When Dy3YSe6 [R3] is calculated with r2SCAN meta-GGA (remark: 4f levels left out), the calculated band gap is 2.4 eV.